Simulation summary

Within AM05, a neutral O vacancy (site 2 of 4) in KLaFeTaO6 (P4mm) (30-atom cell, from the pure elements) (remark: not the ground state; doubtful: it includes the strain energy of another functional's geometry) is found to have an E_f of 4.6 eV. A neutral In antisite on the Ag site in φ-In2Ag (silver-rich, 24 atoms/cell) was studied in PET-OMat-S (machine-learned potential), where its E_f equals 0.4 eV. A neutral Ti antisite on the Pb site in ordered PbZr0.5Ti0.5O3 (P4mm) (30-atom cell, chemical potentials of the pure elements) was studied in PET-MAD-S 1.6+D3(BJ) (machine-learned potential), where its E_f equals -0.8 eV. A neutral O vacancy (site 1 of 5) in La2MgGeO6 (Pmm2) (30-atom cell, chemical potentials of the pure elements) was studied in PBE, where its E_f equals 3.5 eV. A neutral Co vacancy in Co2Zn11 (I-43m) (26-atom cell, Zn-rich) was studied in MACE-MPA-0 (machine-learned potential), where its E_f equals 0.4 eV. A neutral Te vacancy in HfSiTe (P4/nmm) (24-atom cell, chemical potentials of the pure elements) was studied in PBE+D3(BJ), where its E_f equals 3.4 eV. Within PBE, a neutral La vacancy in LaKC4 (C2) (24-atom cell, chemical potentials of the pure elements) (remark: doubtful: it includes the strain energy of another functional's geometry) is found to have an E_f of 5.6 eV. A neutral In antisite on the Cd site in AlInCdO4 (R3m) (28-atom cell, chemical potentials of the pure elements) was studied in PBE+D3(BJ) (remark: doubtful: it includes the strain energy of another functional's geometry), where its E_f equals -0.6 eV. A neutral native O interstitial in ordered Mg2Zr0.5Ti0.5O4 (C2/m) (28-atom cell, chemical potentials of the pure elements) was studied in WC (remark: doubtful: it includes the strain energy of another functional's geometry), where its E_f equals 1.2 eV. A neutral Ru antisite on the Al site in Al2Ru (I4/mmm) (aluminum-rich, 27 atoms/cell) was studied in optB88-vdW, where its E_f equals 3.8 eV. A neutral P vacancy (site 2 of 2) in Al3SbP2 (Cc) (36-atom cell, chemical potentials of the pure elements) was studied in LDA (remark: doubtful: it includes the strain energy of another functional's geometry), where its E_f equals 4.2 eV. Within PBEsol, a neutral Se vacancy (site 3 of 3) in monoclinic Ga2Se3 (selenium-rich, 30 atoms/cell) is found to have an E_f of 2.6 eV. Within LDA, a neutral Mo-on-S antisite in WMoSSe3 (Pmn21) (24-atom cell, from the pure elements) (remark: doubtful: it includes the strain energy of another functional's geometry) is found to have an E_f of 6.0 eV. Within LDA, a neutral Cd vacancy in ordered Cd0.25Zn0.75S (P3m1) (32-atom cell, chemical potentials of the pure elements) (remark: doubtful: it includes the strain energy of another functional's geometry) is found to have an E_f of 3.5 eV. A neutral Mg vacancy (4-fold site) in SnMgO2 (P21/m) (32-atom cell, chemical potentials of the pure elements) was studied in r2SCAN+D3(BJ) (remark: doubtful: it includes the strain energy of another functional's geometry), where its E_f equals 6.8 eV. Within r2SCAN, a neutral N interstitial defect in Al6TaTi (P4/mmm) (32-atom cell, chemical potentials of the pure elements) is found to have an E_f of -0.4 eV. A neutral native As interstitial in black As (24-atom cell, chemical potentials of the pure elements) was studied in r2SCAN (remark: doubtful: it includes the strain energy of another functional's geometry), where its E_f equals 3.2 eV. A neutral Li vacancy (site 3 of 8) in Li16TaNbP8O (R3) (27-atom cell, from the pure elements) was studied in PBEsol, where its E_f equals 2.2 eV. A neutral Al antisite on the Sb site in ordered AlP0.5Sb0.5 (R3m) (28-atom cell, chemical potentials of the pure elements) was studied in PBEsol, where its E_f equals 2.1 eV. A neutral Ge vacancy (site 7 of 8) in Ge2Si (P3m1) (germanium-rich, 48 atoms/cell) was studied in PET-OMat-S (machine-learned potential), where its E_f equals 2.5 eV. A neutral I-on-Hg antisite in MgHgI4 (P21/m) (24-atom cell, from the pure elements) was studied in PBE+D3 (remark: doubtful: it includes the strain energy of another functional's geometry), where its E_f equals 1.6 eV. A neutral Pd vacancy (next to 10 Ni and 2 Pd) in PdNi (C2/m) (24-atom cell, Ni-rich) was studied in revPBE (remark: doubtful: it includes the strain energy of another functional's geometry), where its E_f equals 1.3 eV. Within MACE-MPA-0 (machine-learned potential), a neutral Ga antisite on the As site (next to 1 Al and 3 Ga) in CuPt-ordered Ga0.5Al0.5As (R3m) (64-atom cell, chemical potentials of the pure elements) is found to have an E_f of 1.5 eV. Within LDA, a neutral S interstitial in Mo2SSe3 (P3m1) (24-atom cell, from the pure elements) (remark: doubtful: it includes the strain energy of another functional's geometry) is found to have an E_f of 1.6 eV. A neutral O interstitial in HfTiSi2O8 (Cmmm) (24-atom cell, from the pure elements) was studied in PBE, where its E_f equals 1.7 eV. A neutral As vacancy (site 2 of 2) in Cu6Hg3As4S12 (R3) (25-atom cell, from the pure elements) was studied in PBEsol, where its E_f equals 1.6 eV. A neutral Zr vacancy (site 1 of 2) in ordered Hf0.6Zr0.4S0.6Se1.4 (P3m1) (45-atom cell, chemical potentials of the pure elements) was studied in r2SCAN+D3(BJ), where its E_f equals 8.4 eV. Within PET-OMat-S (machine-learned potential), a neutral Ta vacancy (3-fold site) in TaN (P-62m) (36-atom cell, Ta-rich) is found to have an E_f of 3.2 eV. A neutral Se vacancy (next to 3 Hg and 1 Mg) in MgHgSe2 (P3m1) (36-atom cell, from the pure elements) was studied in SevenNet-0+D3(BJ) (machine-learned potential), where its E_f equals 1.3 eV. Within MACE-MPA-0 (machine-learned potential), a neutral As-on-Ru antisite in marcasite-type RuAs2 (Pnnm) (24-atom cell, Ru-rich) is found to have an E_f of 3.2 eV. Within MACE-MPA-0 (machine-learned potential), a neutral O interstitial in InScO3 (P63/mmc) (30-atom cell, from the pure elements) is found to have an E_f of 1.1 eV. A neutral H interstitial defect in ordered WS1.5Se0.5 (P3m1) (24-atom cell, chemical potentials of the pure elements) was studied in optB88-vdW (remark: doubtful: it includes the strain energy of another functional's geometry), where its E_f equals 1.4 eV.